First-principles data

HSE06 on r2SCAN geometries predicts that an O atom (bonded to 1 In and 3 Zn; 2.63 Å from the defect) at interstitial H (charge -1; as H on metal; nearest metals In at 1.9 Å, Zn at 2.1 Å, Ga at 2.1 Å, Zn at 2.3 Å and In at 3.1 Å) in amorphous InGaZnO4 (remark: such values missed their lab check; a learned potential made the glass; usually not the lowest form at this charge) has a quadrupole coupling C_Q of ¹⁷O of -2.50 MHz.